DFT results

Compound & Symmetry & Method & Remark & Energy relative to the composition-weighted average of K$_2$Po and Rb$_2$Po in their Fm$\bar{3}$m forms [meV atom⁻¹] \\
\hline
ordered Rb$_{1.5}$K$_{0.5}$Po & No. 115 & HSE06 & doubtful: it includes the strain energy of another functional's geometry & 3.809 \\